Computed values

compound & space group & theory & remark & result \\
\hline
film of Ru$_2$B$_3$(10$\bar{1}$0) on AlN(10$\bar{1}$0) & - & r2SCAN+rVV10 & - & shortest interatomic distance across the interface 1.41 angstrom; interface dipole 1.27 eV \\
CdTe(110)/CuAlS$_2$(110) heterostructure & - & r2SCAN+rVV10 with HSE06 band edges & - & band offset VBM(film) − VBM(substrate) 0.584 eV; band offset CBM(film) − CBM(substrate) -1.26 eV \\
PtSeS/InSe van der Waals heterostructure & - & r2SCAN+rVV10 with HSE06 band edges & - & band offset CBM(top layer) − CBM(bottom layer) -0.498 eV \\
film of cubic CsPbBr$_3$(100) on TiO$_2$(100) [P4$_2$/mnm] & - & r2SCAN+rVV10 & - & work per unit area to separate the interface into two free surfaces 0.349 J/m2; shortest interatomic distance across the interface 2.81 angstrom; interface dipole -1.48 eV \\
film of TbAs(100) on Ge(100) & - & r2SCAN+rVV10 & - & shortest interatomic distance across the interface 2.54 angstrom; interface dipole -0.615 eV \\
(10$\bar{1}$0)-oriented ordered Mn$_3$Ge$_{0.5}$Si$_{0.5}$ surface & P$\bar{6}$m2 & DFT-r2SCAN & - & E$_{surf}$ 1.5 J/m2 \\
MoSSe/MoTeSe van der Waals heterostructure & - & r2SCAN+rVV10 with HSE06 band edges & this method failed a lab check: barrier for holes & band offset VBM(bottom layer) − VBM(top layer) -0.165 eV \\
ordered In$_{0.75}$Al$_{0.25}$N & Cm & DFT-r2SCAN & - & magnetization M 0.0 μB/atom \\
GaAs/InGaP (68.75% In) heterojunction on a (001) GaAs substrate & - & HSE06 + SOC & - & band offset CBM(second layer) − CBM(first layer) -0.00774 eV; band offset VBM(first layer) − VBM(second layer) 0.374 eV; computed band gap E$_g$ of the first layer 1.30 eV; computed band gap E$_g$ of the second layer 1.67 eV \\
film of NiAl(110) on Nb$_3$Si$_2$(110) & - & r2SCAN+rVV10 & - & work per unit area to separate the interface into two free surfaces 3.63 J/m2; shortest interatomic distance across the interface 2.31 angstrom; Φ(film) − Φ(substrate) 0.293 eV \\
interface between La$_3$Ir and HfO$_2$ & - & DFT-r2SCAN & a learned potential made the glass; this method failed a lab check: effective work function on HfO₂ & EWF 3.29 eV \\
SiO$_2$(101) [P4$_1$2$_1$2]/MoSe$_2$(0001) heterostructure & - & r2SCAN+rVV10 with HSE06 band edges & - & band offset VBM(film) − VBM(substrate) -4.24 eV; band offset CBM(film) − CBM(substrate) 1.91 eV \\
film of Mg(0001) on cubic ZnS(110) & - & r2SCAN+rVV10 & this method failed a lab check: work of separation & work per unit area to separate the interface into two free surfaces 0.718 J/m2 \\
YPdAl$_4$Ge$_2$ & R$\bar{3}$m & DFT-r2SCAN & - & modulus of rigidity (G) 56 GPa; modulus of elasticity 139 GPa \\
film of Pt$_5$Se$_4$(001) on AlF$_3$(10$\bar{1}$4) & - & r2SCAN+rVV10 & this method failed a lab check: work of separation & work per unit area to separate the interface into two free surfaces 0.543 J/m2 \\
Fm-3m Ca(100) on I-42d CaGeN2(001) & - & r2SCAN+rVV10 & this method failed a lab check: work of separation & work per unit area to separate the interface into two free surfaces 2.37 J/m2 \\
P63/mmc Co(0001) on P63/mcm Mn5Ge3(0001) & - & r2SCAN+rVV10 & - & work per unit area to separate the interface into two free surfaces 3.10 J/m2; shortest interatomic distance across the interface 2.36 angstrom; Φ(film) − Φ(substrate) 0.745 eV \\
film of PtIn$_2$(110) on AlSb(110) & - & r2SCAN+rVV10 & this method failed a lab check: work of separation & work per unit area to separate the interface into two free surfaces 1.45 J/m2 \\
LaGe/Ge(110) & - & DFT-r2SCAN & - & interfacial energy per unit area (γ$_{int}$) 0.490 J/m2 \\
Ba$_2$ZrS$_4$(001)/SrCaSn(100) heterostructure & - & r2SCAN+rVV10 with HSE06 band edges & - & band offset VBM(film) − VBM(substrate) -2.10 eV; band offset CBM(film) − CBM(substrate) -1.36 eV \\
film of KTaO$_3$(110) on CuInS$_2$(110) & - & r2SCAN+rVV10 & - & work per unit area to separate the interface into two free surfaces 1.09 J/m2; shortest interatomic distance across the interface 2.21 angstrom; interface dipole -1.56 eV \\
Fd-3m MgRh2O4(100) on Fm-3m NaBr(100) & - & r2SCAN+rVV10 & - & work per unit area to separate the interface into two free surfaces 0.983 J/m2; shortest interatomic distance across the interface 2.22 angstrom; interface dipole 1.42 eV \\
film of Pd(111) on MgB$_9$N(0001) & - & r2SCAN+rVV10 & - & shortest interatomic distance across the interface 2.20 angstrom; interface dipole 1.04 eV \\
film of KCuO$_2$(110) on Si(110) & - & r2SCAN+rVV10 & - & work per unit area to separate the interface into two free surfaces 2.19 J/m2; shortest interatomic distance across the interface 1.59 angstrom; interface dipole -2.21 eV \\
film of K(110) on PrBr$_3$(10$\bar{1}$0) & - & r2SCAN+rVV10 & this method failed a lab check: work of separation & work per unit area to separate the interface into two free surfaces 0.399 J/m2 \\
MgZnO (12.5% Mg)/ZnO heterojunction on a (10$\bar{1}$0) ZnO substrate & - & HSE06 + SOC & this method failed a lab check: barrier for holes & band offset VBM(first layer) − VBM(second layer) -0.107 eV \\
film of TiB$_2$(10$\bar{1}$2) on Cu$_2$MgSiS$_4$(010) & - & r2SCAN+rVV10 & this method failed a lab check: work of separation & work per unit area to separate the interface into two free surfaces 2.16 J/m2 \\
film of VIr$_3$(100) on CrB(010) & - & r2SCAN+rVV10 & - & work per unit area to separate the interface into two free surfaces 6.07 J/m2; shortest interatomic distance across the interface 1.96 angstrom; Φ(film) − Φ(substrate) 0.127 eV \\
film of Ni$_2$Si(001) on BaSe(100) & - & r2SCAN+rVV10 & - & shortest interatomic distance across the interface 2.36 angstrom; interface dipole 1.69 eV \\
C2/m NbAs2(10-1) on Fm-3m LaP(100) & - & r2SCAN+rVV10 & - & shortest interatomic distance across the interface 2.33 angstrom; interface dipole 1.67 eV \\
BaCdO$_2$ & P3$_1$21 & DFT-r2SCAN & - & work of adhesion at the interface with Ag(111) calculated with the r2SCAN functional 0.49 J/m2 \\
CuCrO$_2$(1$\bar{1}$02)/LaP(100) heterostructure & - & r2SCAN+rVV10 with HSE06 band edges & - & band offset VBM(film) − VBM(substrate) -1.28 eV; band offset CBM(film) − CBM(substrate) 1.91 eV \\